When C on N's site next to C on N's site in BN [F-43m] (charge +1, spin 1/2, about C2v symmetry, nucleus: B with 3 N at 1.51 to 1.53 Å, 1.93 Å from the atom with the most spin, mean of 2 alike) is calculated with hybrid DFT (HSE06) (remark: in a test radical the isotropic part was over 25% off the all-electron value), the smallest-magnitude principal value of the ¹¹B hyperfine tensor is 5.99 MHz, the boron-11 HFC principal value (second largest in magnitude) is -6.44 MHz, the ¹¹B principal hyperfine component Azz (largest in magnitude) is -6.50 MHz and the core-polarization contribution to the ¹¹B isotropic hyperfine coupling constant is -4.02 MHz.